Computed values

transition-state theory on r2SCAN+rVV10 gives the reaction O-H* + Si2Cl6 → O-SiCl3* + SiHCl3 (first ligand exchange; SiCl3 = trichlorosilyl) on α-cristobalite SiO₂(101) with a single-silanol surface concentration of 4.9 × 10¹⁴ cm⁻² (simulation box cross-sectional area: 1.63 nm2) (remark: this method missed its lab check on barriers; a higher saddle may lie on the way) a log10 reaction rate (s⁻¹ per free site, from the gas, 1 Torr, 100 °C) of -13.1, a log10 reaction rate (s⁻¹ per free site, from the gas, 1 Torr, 200 °C) of -10.5, a log10 reaction rate (s⁻¹ per free site, from the gas, 1 Torr, 300 °C) of -8.7, a log10 reaction rate (s⁻¹ per free site, from the gas, 1 Torr, 400 °C) of -7.4, a common logarithm of the rate coefficient in s⁻¹ for reaction from the adsorbed state at T = 100 °C of -8.1 and a common logarithm of the rate coefficient in s⁻¹ for reaction from the adsorbed state at T = 200 °C of -3.9.
transition-state theory on rev-vdW-DF2//r2SCAN+rVV10 predicts that the reaction SiH3Cl(g) → SiH3* + Cl* (dissociative adsorption) at two top atoms that surface each other across a trough (bare Si and bare Si) on otherwise H-terminated Si(110) (slab model with a 1.25 nm² lateral cell) (remark: r2SCAN+rVV10 missed its lab check on barriers) has a base-10 logarithm of the per-site rate (s⁻¹, per free site) of barrier crossing from the gas at 1 Torr and 400 °C of 2.4, a base-10 logarithm of the per-site rate (s⁻¹, per free site) of barrier crossing from the gas at 1 Torr and 600 °C of 2.6, a base-10 logarithm of the per-site rate (s⁻¹, per free site) of barrier crossing from the gas at 1 Torr and 800 °C of 2.7, a base-10 logarithm of the per-site rate (s⁻¹, per free site) of barrier crossing from the gas at 1 Torr and 1000 °C of 2.8, a log10 of the rate coefficient in s⁻¹ for crossing the barrier out of the adsorbed state at 400 °C of 10.6 and a log10 of the rate coefficient in s⁻¹ for crossing the barrier out of the adsorbed state at 600 °C of 10.9.